Simulation summary

formula; space group; case; lab value; theory; remark; result
cubic indium nitride (InN); F-43m; -; -; r2SCAN+rVV10; -; "shear modulus 54 GPa; E 143 GPa"
trigonal Ca2Ge3Mn2O18Sr4Ti; P-3; -; -; DFT-r2SCAN; -; B0 193 GPa
tetragonal GeTh3; I-4; non-spin-polarized; GeTh3 (phase not stated): density 11 g/cm³ (pycnometry); DFT-r2SCAN; -; "ρ 10.91 g/cc; cohesive energy (E_coh) 5.84 eV per atom; N(EF) 1.105 per eV per atom"
monoclinic Ca3LiO5Y; C2; -; -; DFT-r2SCAN; -; net spin moment 0.0 μB/atom
monoclinic magnesium titanate (MgTiO3); P21/c; -; MgTiO3 (R-3): band gap 3.7 eV (298 K); DFT-r2SCAN; -; theoretical band gap Eg 3.3 eV
tetragonal CsGe4Nb16Te16; P4/m; -; -; DFT-PBEsol; -; B0 23 GPa
monoclinic ordered Ga1.125Al0.875O3; Pm; -; -; DFT-r2SCAN; -; "ρ 5.02 g/cc; signed distance to the hull of all other phases (positive above) 3 meV atom⁻¹; cohesive energy (E_coh) 5.59 eV per atom"
orthorhombic MgO5Sn2; Cmcm; ion: Cu, by: interstitial, directions: 1; -; HSE06 (on a learned potential's structures, which DFT didn't relax again where its forces were small, with any size correction from that potential's own relaxations, and in HSE06's lattice); -; HSE06 migration barrier of interstitial Cu along the lowest-energy path 1.34 eV
monoclinic InNaSe6TeZr; C2; -; -; r2SCAN+rVV10; -; "ρ 5.01 g/cc; signed distance to the hull of all other phases (positive above) 68 meV atom⁻¹; cohesive energy (E_coh) 3.69 eV per atom"
rhombohedral ordered CdSe0.5S0.5; R-3m; -; -; r2SCAN+rVV10; -; volume 21 Å^3/atom
tetragonal BaHgSe; P4/nmm; -; -; r2SCAN+rVV10; -; "ρ 7.14 g/cc; signed distance to the hull of all other phases (positive above) 116 meV atom⁻¹; cohesive energy (E_coh) 3.37 eV per atom"
monoclinic GeO6Si2; C2; neutral O-site vacancy, O-rich conditions; -; DFT-r2SCAN; -; formation enthalpy 3.3 eV
trigonal O6Sc2W; P321; -; -; DFT-r2SCAN; -; "energy gain on self-trapping of an excess electron 0.41 eV; electron polaron level below the CBM 1.30 eV"
trigonal C6Ga3Hf10PbSn; P3m1; -; -; DFT-r2SCAN; -; E_form -0.8 eV per atom
orthorhombic B12CsHf3Ta2; Pbcm; -; -; DFT-r2SCAN; -; theoretical band gap Eg 0.0 eV
monoclinic CuHfHgKO4; P2/m; -; -; DFT-HSE06; -; "theoretical smallest direct band-gap energy Eg,dir 3.07 eV; ρ 6.76 g/cc; signed distance to the hull of all other phases (positive above) 83 meV atom⁻¹"
MnNb35N18; Cm; -; -; DFT-PBEsol; -; "largest site-resolved magnetic moment 2.21 μ_B; volume magnetization μ0M 0.00 T; absolute spin polarisation at the Fermi level 0.00 %; energy advantage of parallel spin alignment over the best alternative arrangement -8 meV per magnetic atom"
NbRuAs; F-43m; -; -; the study of doping limits (r2SCAN, against HSE06's band edges); -; "p-type dopability limit above the valence band edge -0.21 eV; n-type doping limit (E_CBM − EF) -0.39 eV"
tetragonal tetratantalum hafnium pentacarbide (HfTa4C5); I4/m; -; -; DFT-r2SCAN; -; B0 321 GPa
orthorhombic GeSnY; Cmcm; -; -; DFT-r2SCAN; -; volume 24 Å^3/atom
cubic holmium pyrogermanate(331) slab; -; -; -; DFT-r2SCAN; may be polar; E_surf 1.6 J/m^2
cubic Ga31HfSb32; P-43m; -; -; r2SCAN+rVV10; -; E_form -0.2 eV per atom
Pb2WO5; C2/m; -; -; DFT-r2SCAN; -; B0 35 GPa
KSr7V4O16TeI; P1; -; -; HSEsol; -; "theoretical smallest direct band-gap energy Eg,dir 2.90 eV; ρ 4.16 g/cc; signed distance to the hull of all other phases (positive above) 65 meV atom⁻¹"